Compound & System & Method & Remark & Infrared intensity (per cell, field normal to the surface) [km/mol] \\
\hline
bare Si(001)-2×1 & band of the wag of PH2 bonded to Ge (one mode per cell) at the reacting site after the step PH3(g) → PH2* + H* (at the two atoms of one dimer (bare Ge and bare Ge)), cell covering 2.4 square nanometres & r2SCAN+rVV10 & not checked against measurements; this method's intensities are noisy on Si and Ge, and weak ones by twofold or more; the product may have lower forms & 2.1 \\